Calculated properties

With PBEsol, we obtain for NaFe2Sb2(100) surface (space group No. 139) (6.9 Å film) a surface formation energy of 1.0 J m⁻².
Calculations on LaHfNbN3(100) surface (space group No. 11) (11.1 Å film) with HSE03 (remark: doubtful: it includes the strain energy of another functional's geometry) yield a surface formation energy of 2.2 J m⁻².
Calculations on InSeO3F(001) surface (space group No. 2) (13.1 Å film) with PBEsol yield a surface formation energy of 0.3 J m⁻².
With r²SCAN+rVV10, we obtain for FeTi2Si2(010) surface (space group No. 12) (7.5 Å film) (remark: doubtful: it includes the strain energy of another functional's geometry) a surface formation energy of 2.6 J m⁻².
Calculations on RbBS3(001) surface (space group No. 14) (11.2 Å film) with LDA (remark: doubtful: it includes the strain energy of another functional's geometry) yield a surface formation energy of 0.5 J m⁻².
Calculations on MgPd2As(001) surface (space group No. 63) (7.2 Å film) with r2SCAN yield a surface formation energy of 1.3 J m⁻².
Calculations on the (100) surface of CsK2Au2 (space group Cmc21) (10.3 Å film) with HSE06 (remark: doubtful: it includes the strain energy of another functional's geometry) yield a surface formation energy of 0.2 J m⁻².
Calculations on ZrRhAg2(100) surface (space group No. 139) (7.6 Å film) with HSE06 (remark: doubtful: it includes the strain energy of another functional's geometry) yield a surface formation energy of 1.6 J m⁻².
Calculations on the (11-20) surface of CsNiBr3 (space group P63/mmc) (14.8 Å film) with SevenNet-l3i5+D3(BJ) (machine-learned potential) yield a surface formation energy of 0.2 J m⁻².
Calculations on Cs2MnCl6(110) surface (space group No. 225) (3.6 Å film) with WC (remark: doubtful: it includes the strain energy of another functional's geometry) yield a surface formation energy of 0.2 J m⁻².
With HSE06, we obtain for YZrGe(100) surface (space group No. 129) (12.4 Å film) (remark: doubtful: it includes the strain energy of another functional's geometry) a surface formation energy of 1.6 J m⁻².
With HSE06, we obtain for Ag2CuAl(110) surface (space group No. 99) (8.5 Å film) (remark: doubtful: it includes the strain energy of another functional's geometry) a surface formation energy of 1.0 J m⁻².
Calculations on ScHfN2(110) surface (space group No. 123) (11.2 Å film) with r2SCAN yield a surface formation energy of 1.7 J m⁻².
With PET-OMat-S (machine-learned potential), we obtain for VNi(110) surface (space group No. 123) (7.0 Å film) a surface formation energy of 2.7 J m⁻².
Calculations on the (10-10) surface of MnCu4In (space group P63mc) (4.2 Å film) with HSE12 (remark: doubtful: it includes the strain energy of another functional's geometry) yield a surface formation energy of 1.3 J m⁻².
Calculations on MgIrZn(110) surface (space group No. 107) (13.3 Å film) with r2SCAN yield a surface formation energy of 1.6 J m⁻².